HSE06 on r2SCAN geometries predicts that an H atom (neighbours Zn at 1.67 Å (which has 3 O), In at 1.95 Å (5 O); nearest O at 2.77 and 2.81 Å) at an O vacancy holding one H (charge +1; as H on metal; the missing O was bonded to 2 In and 2 Zn; nearest metals Zn at 1.9 Å, In at 2.1 Å, In at 2.9 Å, Zn at 3.1 Å and Ga at 3.1 Å) in amorphous In-Ga-Zn-O (In:Ga:Zn = 3:1:2) (remark: such values missed their lab check, which had only other elements; a learned potential made the glass) has a ²H quadrupole coupling constant C_Q of 0.059 MHz and a η_Q of 0.35.
HSE06 hybrid DFT predicts that Cd_Si in α-Si3N4 [P31c, #159] (at the 6c position, 4 × N at ⟨d⟩ = 1.73 Å) (remark: the host's gap may be too narrow) has a (0/-1) CTL above the VBM of 0.79 eV, a (0/-1) CTL below the CBM of 5.34 eV, a (-1/-2) CTL above the VBM of 1.46 eV and a (-1/-2) CTL below the CBM of 4.68 eV.
PBEsol ΔSCF on r2SCAN+rVV10 geometries gives an N atom (bonded to 3 Ir of the surface) of adsorbed atomic N on uncovered (111) face of iridium (adsorption density 0.98 nm⁻²) a N 1s core-level binding energy (CLBE, Fermi-level reference, aligned to one measured peak) of 397.77 eV.
r2SCAN meta-GGA gives a Ga atom (neighbours O at 1.88, 1.94, 1.95 and 2.31 Å; nearest metal In at 2.93 Å; 1.95 Å from the defect) with the most spin in its sphere at an O vacancy holding one H (charge 0; as H on metal; the missing O was bonded to 1 In and 2 Ga; nearest metals Ga at 1.9 Å, In at 2.1 Å, Ga at 2.1 Å, Ga at 3.1 Å and Ga at 3.6 Å) in amorphous In-Ga mixed oxide with a molar In-to-Ga ratio of 1:5 (remark: not checked against measurements; a learned potential made the glass; this method's Ga and In couplings were 30 to 70% too small in two measured radicals; the isotropic part lacks core polarization; this form is never the stable one in HSE06) a ⁶⁹Ga isotropic hyperfine coupling constant of 2288 MHz, a principal value of A(⁶⁹Ga) with the smallest magnitude of 2231 MHz, a ⁶⁹Ga HFC tensor principal value of intermediate magnitude of 2233 MHz and a ⁶⁹Ga HFC tensor principal value of greatest magnitude of 2401 MHz.
RPBE gives cubic Si [Fd-3m, #227] (held under 4 GPa hydrostatic compression) a unit cell dimension a of 5.420 Å.
r2SCAN ΔSCF on r2SCAN+rVV10 geometries gives a C atom (in C12H11Mo; bonded to 2 C, and to 3 Mo of the surface) of reacted Mo(C6H6)2 (split into C12H11Mo (on Mo) and H (on Mo)) on bare Mo(110) (coverage 0.89 per nm²) (remark: its lab check passed, but had no case like this; other products may be lower) a C 1s core-level binding energy (CLBE, Fermi-level reference, aligned to one measured peak) of 283.53 eV.
r2SCAN meta-GGA gives the 12 O atoms (those within 4 Å of the defect) at interstitial H (charge -1; as H on metal; nearest metals Zn at 1.6 Å, Zn at 1.9 Å, Zn at 2.6 Å, Zn at 2.8 Å and Zn at 2.9 Å) in amorphous In-Ga-Zn-O (In:Ga:Zn = 1:1:4) (remark: not checked against measurements; a learned potential made the glass; usually not the lowest form at this charge; includes a lasting rearrangement of the glass; without the cell's charged background, about 0.2 eV higher per unit of positive charge) an average defect-induced change in the initial-state O 1s binding energy of the same atoms of -0.03 eV.
a collision-limit estimate on ωB97M(2)//PBE0-D3(BJ) gives the gas-phase reaction SiF(NMe2)3 → SiF(NMe2)2 + NMe2 (remark: not checked against measurements) a common logarithm of an upper bound on the high-pressure-limit rate constant in s⁻¹ at 200 °C of -26.9, a common logarithm of an upper bound on the high-pressure-limit rate constant in s⁻¹ at 300 °C of -18.6 and a common logarithm of an upper bound on the high-pressure-limit rate constant in s⁻¹ at 400 °C of -12.8.
ωB97X-D3(BJ) predicts that gaseous AsH2(SiH3) (name: (silyl)arsine) has an As–H distance (center to ligand) of 1.516 Å, an As–Si distance of 2.346 Å, an angle between two As–H bonds of 93 ° and a ∠H–As–Si of 93 °.
ωB97X-D3(BJ) gives the product complex of the gas-phase protolysis RuCp2 + HI → RuCpI + CpH (calculated as a singlet) a H–C separation for the bond created by the reaction of 1.09 Å and a Mayer bond order (MBO) of the H–C bond created during the reaction of 0.95.
PBEsol on r2SCAN+rVV10 geometries predicts that a free-standing wurtzite (P6_3mc) GaN(11-20) slab with 10 cation layers (-2% equibiaxial strain, adsorbate-free) (remark: not checked against measurements) has a γ_surf (mean of both faces, relative to the equally strained crystal) of 1.96 J m-2, an energy relative to the bulk wurtzite (P63mc) phase without strain of 356.4 meV per cation, an energy of the equally strained crystal that it was cut from relative to the bulk wurtzite (P63mc) phase without strain of 20.5 meV per cation and a magnitude of the vacuum-level step across the film of 0.00 eV.
ωB97M-V//ωB97X-D3(BJ) gives the gas-phase dissociation SiHFClBr⁻ → SiFClBr + H⁻ (remark: not checked against measurements) a D(0 K) of 3.67 eV.
r2SCAN with a full core hole gives an O atom (neighbours Ga at 1.83 Å (which has 4 O), Ga at 1.84 Å (4 O)) in amorphous In-Ga-Zn oxide (In:Ga:Zn = 1:3:2) (defect-free, quenched sample 3, 1 eV broadening, energy scale calibrated to ZnO's measured peak) (remark: not checked against measurements; a learned potential made the glass) a peak absorption cross section at the oxygen K edge (1st peak out of 3) of 0.89 Mb, an O K-edge XAS intensity at the top of peak 2 of 3 (as a cross section) of 0.97 Mb and a maximum cross-section of the 3rd of 3 peaks in the O K-edge absorption spectrum of 0.73 Mb.
B3LYP-D4/C-PCM predicts that the aqueous cleavage of the Ga-N bond of [Ga(OH)3-NH2]⁻ (a cluster model of GaN in an alkali) by HF with H3O⁺ (route starting with metal binding of the new group, in 1 M pre-associated etchant with 3 extra explicit solvent waters) (remark: this method missed its lab check; the metal has fewer neighbors than in many solids, so may react far more easily than its film; the metal may hold too few waters; ωB97M-V's barriers on metals are below measured ones) has a ΔG at 25 °C from the lower to the upper of the two points defining the ωB97M-V barrier of 40.5 kJ mol⁻¹.
PBEsol on r2SCAN geometries predicts that Cu_V in hexagonal V2AlC [P6_3/mmc, #194] (remark: not checked against measurements) has a Cu impurity formation energy, referenced to bulk Cu and bulk V of 2.61 eV.
LAK on r2SCAN geometries predicts that a Ga atom (neighbours O at 1.78, 1.85, 1.86 and 1.88 Å; nearest metal Ga at 3.05 Å; 2.3 Å from the defect) at an O vacancy holding two H (charge +1; as unbonded H and H on metal; the missing O was bonded to 3 Ga; nearest metals Ga at 1.7 Å, Ga at 2.1 Å, Ga at 2.5 Å, Ga at 3.0 Å and Ga at 3.4 Å) in amorphous Ga-Zn oxide (Ga:Zn = 5:1) (remark: a learned potential made the glass; this form is never the stable one in HSE06) has a s-orbital spin population in the atom's PAW sphere of -0.006 electrons, an on-site p spin magnetisation within the PAW radius of -0.007 electrons and a d contribution to the atomic spin moment inside the PAW sphere of 0.006 electrons.